Computed values

According to r2SCAN, LaHfGe3 (P63/mmc) has a ΔE$_f$ of -0.76 eV atom⁻¹.